Computed values

F at the Au Σ11 (113) symmetric tilt GB with [11̄0] tilt axis (fcc), substituting for Au 1.4 Å from the boundary plane, one solute atom per 0.71 nm² by r2SCAN (remark: this method missed its lab check) => E_seg relative to a substitutional site in bulk Au (negative if bound) -0.12 eV